| formula | system | method | remark | minimum bond length at the F atom (F–Al bond) [Å] |
|---|---|---|---|---|
| F_O in a-Al<sub>2</sub>O<sub>3</sub> between tungsten electrodes with (110) surfaces | 1.9 Å from the electrode's outer plane at interface 1, at a site bonded to 1 Al + 3 W, 8.8×10¹³ per cm² | DFT (r2SCAN) | one site in one model | 1.88 |